Calculated properties

The (100) surface of Sn2SSe [Pmn21] (8.2 Å film) was studied in GGA-PBEsol, where its conduction band minimum below the vacuum level equals 4.20 eV. A free-standing 2D crystal of ScGaS3 [P3m1] (1 layer) was studied in GGA-PBE (remark: doubtful: it includes the strain energy of another functional's geometry), where its enthalpy of formation equals -1.26 eV atom⁻¹. Within optB86b-vdW, the Bi_Ti defect in a sheet of TiMoTe4 (25% Bi) is found to have a density of electronic states g(E) within roughly 0.4 eV on either side of the Fermi level of 0.611 states/eV per atom. Within GGA-PBE, the (100) surface of Ru3Ir [Imm2] (6.7 Å film) (remark: doubtful: it includes the strain energy of another functional's geometry) is found to have a γ_surf of 3.42 J/m2. Within PET-OMat-S+D3(BJ) (machine-learned potential), the Br_S defect (site 1 of 2) in tungsten sulfoselenide [C2/m] (1 in 8) is found to have an energy of substitution of 1.38 eV. Within r²SCAN, Bi substituting for Si in Ta2SiGe [Imm2] (1 in 8) is found to have an energy of substitution of 2.71 eV. The O_N defect (next to 3 Ga and 3 Y) in YScGaN3 [P3m1] (under -3% of biaxial strain in the (0001) plane, 1 in 12) was studied in MACE-MPA-0 (machine-learned potential), where its energy of substitution equals -3.00 eV. Within GGA-PBE, the (111) facet of L12 Ni3Pt (8.4 Å film) is found to have a magnetization M of 0.64 μB/atom.